DFT results

HfO2 (Pca21), silicon-hydrogen pair (Si_Hf–H_i), charge 0, spin 1/2, about C1 symmetry, nucleus: O with 1 Si at 1.64 Å and 2 Hf at 2.12 to 2.23 Å, 1.64 Å from the atom with the most spin by HSE06 (remark: this charge is never the stable one; the electron may be partly the host's own) → ¹⁷O HFC principal value Aii (lowest in magnitude) -19.8 MHz, ¹⁷O A-tensor eigenvalue of intermediate magnitude -20.3 MHz, ¹⁷O A-tensor eigenvalue of largest magnitude -37.0 MHz, core spin-polarisation contribution to A_iso(¹⁷O) 3.83 MHz